| compound | symmetry | method | shear modulus G [GPa] | modulus of elasticity [GPa] | experiment |
|---|---|---|---|---|---|
| delafossite CuFeO<sub>2</sub> | - | r2SCAN+U | 52.7 | 142 | - |
| ScCuPb | #216 | r2SCAN meta-GGA | 53 | 131 | - |
| KSrIr<sub>4</sub>Si<sub>4</sub> | #123 | r2SCAN meta-GGA | 61 | 138 | - |
| Cd<sub>3</sub>Sb<sub>2</sub> | #2 | r2SCAN+rVV10 | 16 | 41 | - |
| La<sub>2</sub>Eu<sub>2</sub>C<sub>2</sub>Cl<sub>5</sub> | #71 | r2SCAN+rVV10 | 23.3 | 60 | - |
| CsAu<sub>3</sub>Tl<sub>2</sub>As<sub>2</sub> | #166 | r2SCAN+rVV10 | 6 | 17 | - |
| La<sub>3</sub>Zn | #221 | r2SCAN meta-GGA | 19 | 50 | - |
| GdNb<sub>4</sub>Ge | #63 | r2SCAN meta-GGA | 49 | 131 | - |
| CaLu3HfN5 | Cm | r2SCAN meta-GGA | 142.8 | 338 | - |
| La<sub>3</sub>Pd<sub>3</sub>Bi<sub>4</sub> | #220 | r2SCAN meta-GGA | 20 | 55 | - |
| Pd<sub>3</sub>HgSn<sub>8</sub> | #221 | r2SCAN meta-GGA | 11 | 31.5 | - |
| BaIr<sub>2</sub>Se<sub>4</sub> | #11 | r2SCAN meta-GGA | 28 | 72 | - |
| BeO | #36 | r2SCAN meta-GGA | 160 | 387 | BeO (P63mc): shear modulus 162 GPa, Young's modulus 400 GPa (ceramic, hot-pressed) |
| PtAu<sub>7</sub>In<sub>2</sub> | #6 | r2SCAN meta-GGA | 23 | 67 | - |
| DyPt2Ga intermetallic | P6_3/mmc, No. 194 | GGA-PBE | 43.5 | 118 | - |
| Zn<sub>2</sub>B<sub>2</sub>O<sub>5</sub> | #2 | r2SCAN meta-GGA | 45 | 121 | - |
| YMg2Si2 | P4/mmm | r2SCAN meta-GGA | 48 | 118 | - |
| ThGeS | #139 | r2SCAN meta-GGA | 62 | 156 | - |
| YFe4P12 | Im-3 | r2SCAN meta-GGA | 127 | 303 | - |
| Nb<sub>3</sub>B<sub>8</sub> | #12 | GGA-PBE | 220 | 511 | - |
| VFe2Be | Fm-3m | r2SCAN meta-GGA | 117 | 298 | - |
| Heusler LuAu<sub>2</sub>In | - | r2SCAN meta-GGA | 23 | 65 | - |
| LaGeI | #164 | r2SCAN+rVV10 | 11 | 29 | - |
| TiCuSi | #189 | r2SCAN meta-GGA | 100 | 246 | - |